Calculated properties

DD-PBE0 on HSE06 geometries run on periclase (MgO), vanadium on the Mg site, charge +2, spin 1/2, about D4h symmetry, nucleus: O with 1 V at 1.99 Å and 5 Mg at 2.13 to 2.27 Å, 1.99 Å from the atom with the most spin, mean of 4 alike finished: isotropic ¹⁷O hyperfine coupling a = 0.06 MHz, axial ¹⁷O hyperfine coupling b (A∥ = a + 2b) = -5.10 MHz, quadrupole coupling eQVzz/h of ¹⁷O = -2.24 MHz, net spin on the atom (in its Voronoi cell) = 0.019 electrons
LAK with a full core hole on r2SCAN geometries run on amorphous indium-zinc oxide (5:1 In:Zn), O atom (of those within 4 Å) whose 1s level changes most at an O vacancy (charge 0) (remark: such values missed their lab check; a learned potential made the glass; most sites may ionize in a larger cell; some sites aren't minima in HSE06; some sites include a lasting rearrangement of the glass) finished: onset of the O K-edge absorption (where the cross-section reaches 0.25 Mb, with 1 eV broadening, calibrated to ZnO's measured peak, mean over the 8 sites where it's bonded to 3 In and 1 Zn) = 531.38 eV, onset of the O K-edge absorption (where the cross-section reaches 0.25 Mb, with 1 eV broadening, calibrated to ZnO's measured peak, mean over the 4 sites where it's bonded to 4 In) = 531.24 eV, centroid of the O K-edge absorption (over 528 to 548 eV, with 1 eV broadening, calibrated to ZnO's measured peak, mean over 21 sites) = 538.25 eV, centroid of the O K-edge absorption (over 528 to 548 eV, with 1 eV broadening, calibrated to ZnO's measured peak, lowest of 21 sites) = 537.69 eV, centroid of the O K-edge absorption (over 528 to 548 eV, with 1 eV broadening, calibrated to ZnO's measured peak, highest of 21 sites) = 538.63 eV, scatter (1σ) of the centroid of the O K-edge absorption (over 21 sites) = 0.26 eV
PBEsol ΔSCF on r2SCAN+rVV10 geometries run on pristine monoclinic ZrO2(-111), F atom (bonded to Xe) of intact adsorbed XeF2, coverage 0.75 × 10¹⁴ cm⁻² (remark: its lab check passed, but had no case like this; at best metastable, as a reacted form is lower; less sure, as electrons probably drifted into a level that the hole pulls down) finished: core-level F 1s binding energy (from the vacuum level of the adsorbate-free surface, calibrated to one measured line) = 690.29 eV
optB88-vdW//rev-vdW-DF2 run on Si2H6* + F* → SiH3SiH2* + HF* on Ir(211) predosed to 12.8 F per nm², lateral cell area: 1.09 nm² (remark: the same calculation in rev-vdW-DF2 missed its lab check on clean surfaces' barriers; the layer rearranges into a higher form than its reference, and a lower one may exist; a pose with a barely broken bond is lower; an adsorbed state may be short-lived; it may split as it lands; an earlier saddle may be higher; the top lies below the separated reactants or products) finished: activation barrier from the separately adsorbed reactants = -0.27 eV
r²SCAN run on amorphous In-Ga-Zn-O (In:Ga:Zn = 4:1:1), O atom (bonded to 2 In and 1 Ga; 3.74 Å from the defect) at interstitial H (charge -1; as a hydroxyl; nearest metals In at 2.4 Å, Ga at 2.5 Å, In at 2.5 Å, In at 2.6 Å and Zn at 2.7 Å) (remark: such values missed their lab check; a learned potential made the glass; it may ionize in a larger cell; metals trap two of the electrons, and in HSE06 such forms are almost never as stable as charge +1; includes a lasting rearrangement of the glass; the sign means little, as η is near 1) finished: quadrupole coupling C_Q of ¹⁷O = -3.42 MHz, field-gradient asymmetry η = 0.90
G0W0@ωB97X-D3(BJ)//ωB97X-D3(BJ) run on gaseous CH2Br2, name: dibromomethane finished: binding energy of occupied level 1 (counted from the highest, with levels of like energy grouped) = 10.5 eV, binding energy of occupied level 2 (counted from the highest, with levels of like energy grouped) = 10.8 eV, binding energy of occupied level 3 (counted from the highest, with levels of like energy grouped) = 11.2 eV, binding energy of occupied level 4 (counted from the highest, with levels of like energy grouped) = 14.1 eV, binding energy of occupied level 5 (counted from the highest, with levels of like energy grouped) = 14.9 eV, binding energy of occupied level 6 (counted from the highest, with levels of like energy grouped) = 16.6 eV
PBEsol on rescaled r2SCAN geometries run on Rh1 Si1 (space group Pnma, no. 62), freestanding NW (wire axis ∥ [001], D = 0.84 nm), wire stoichiometry Rh13Si13, 26 atoms in the 1D unit cell (remark: partly reconstructed from the ideal cut) finished: density of states at the Fermi level = 0.772 states/(eV atom)
harmonic transition-state theory on rev-vdW-DF2 run on reaction CH4* → CH3* + H* on Si-terminated tetragonal MoSi2(112) precovered with 6.5 CH3 per nm², lateral cell area: 1.24 nm² (remark: this method missed its lab check on clean surfaces' barriers; the surface itself rearranges; the layer rearranges into a higher form than its reference, and a lower one may exist; an adsorbed state may be short-lived; the layer has a lower arrangement that the search missed; may include a further rebuilding of the surface) finished: log10 of the backward rate constant in s⁻¹ (300 °C, per site at unit coverages) = 1.6